DFT results

r2SCAN run on 3C-CSi in F-43m, No. 216, non-spin-polarized finished: formation energy = -0.30 eV per atom; vs expt.: CSi (cubic, beta, F-43m): formation enthalpy -65.3 kJ/mol (298.15 K)
r2SCAN+rVV10 run on Sr3Ga2O6 in I4/mmm finished: formation energy = -2.71 eV per atom
r2SCAN run on Mn3Fe in P1, (1-11) surface finished: surface energy = 1.84 J/m²
PBEsol run on Ca3Ge3Pt2 in Cmcm, No. 63 finished: bulk modulus = 77 GPa
HSE06 run on Er2O7Ti2 pyrochlore (remark: 4f levels left out) finished: calculated least direct gap = 4.50 eV, calculated band gap with spin-orbit coupling = 4.50 eV
r2SCAN run on Ga15O48RuSi16 in Cm, No. 8 finished: volume = 11.4 Å³ per atom
r2SCAN run on Cr2Ru(331) in Fd-3m, No. 227 finished: work function = 3.87 eV
r2SCAN+rVV10 run on Ag8Cu8Se32Sn7WZn8 in I-4, No. 82 (remark: the magnetic order is undecided) finished: largest atomic moment = 1.06 μB, magnetisation = 0.01 T, lead of parallel spins over the best other order = 0.0 meV per magnetic atom